Computed values

Q: What does r2SCAN ΔSCF on r2SCAN+rVV10 geometries give for a surface Hf atom (bonded to 4 F and 4 O; 2.2 Å below the adsorbate-free surface's top heavy atom; one of 2 alike) beside reacted HfI4 (split into HfI3 (on F) and I (on Hf)) on fluorinated monoclinic HfO2(-111) surface (18.3 F/nm²) (0.76 nm⁻² coverage) (remark: its lab check passed, but had no case like this; the surface is metastable, as it has a lower form; other products may be lower; less sure, as electrons probably drifted into a level that the hole pulls down; less sure for a transition metal in a compound)?
A: The Hf 4f7/2 binding energy shift relative to the substrate peak is 0.80 eV and the core-hole screening contribution to the Hf 4f7/2 BE shift relative to the substrate signal is 0.15 eV.

Task: estimate the HSE06 ΔSCF on r2SCAN+rVV10 geometries result for a Hf atom (in C6H20HfN3O3Zr; bonded to 3 O, and to 2 O of the surface) of the adsorbed product of the step Hf-O-H* + Zr(NMe2)4 → Hf-O-Zr(NMe2)3* + HNMe2 (earlier: HfCl4 binds at O-H and loses Cl as HCl, then H2O replaces the grafted group's Cl with OH, releasing HCl (three times)) on α-cristobalite SiO2 (101) with silanol number αOH = 4.9 nm⁻² (single silanols) (0.61 nm⁻² coverage) (remark: not checked against measurements; the product may have lower forms; less sure, as electrons probably drifted into a level that the hole pulls down; less sure for a transition metal in a compound).
Answer: XPS chemical shift of Hf 4f7/2 vs. Hf bonded to 4 Cl in HfCl4(g) -1.81 eV

Task: estimate the r2SCAN ΔSCF on r2SCAN+rVV10 geometries result for a Hf atom (in Cl3Hf; bonded to 3 Cl, and to 3 N of the surface) of the adsorbed product of the step HfCl4 → HfCl3* + Cl* on bare β-Si3N4(0001) (coverage 0.67 per nm²) (remark: not checked against measurements; the surface is metastable, as it has a lower form; the product may have lower forms; less sure, as electrons probably drifted into a level that the hole pulls down; less sure for a transition metal in a compound).
Answer: XPS chemical shift of Hf 4f7/2 vs. Hf bonded to 4 Cl in HfCl4(g) -1.41 eV and final-state relaxation contribution to the Hf 4f7/2 chemical shift from hafnium bonded to 4 chlorine atoms in the free HfCl4 molecule -1.64 eV